Calculated properties

[PBEsol ΔSCF on r2SCAN+rVV10 geometries] clean W(110) surface, surface W atom (bonded to 10 W, and to C and Al of the adsorbate; 0.1 Å above the adsorbate-free surface's top heavy atom; one of 2 alike) beside intact adsorbed AlEt3, coverage 0.88 per nm² (remark: its lab check passed, but had no case like this; at best metastable, as a reacted form is lower): BE(W 4f7/2) relative to the Fermi edge with single-line experimental calibration = 31.13 eV, binding energy offset of the tungsten 4f7/2 photoemission peak from the substrate's own peak = -0.26 eV